Calculated properties

[r²SCAN+rVV10] Sc4AsS2 (Cmcm): density = 3.98 g/cm³, energy above competing phases = 12 meV/atom, cohesive energy = 5.43 eV/atom, states at Fermi level = 0.54 per eV per atom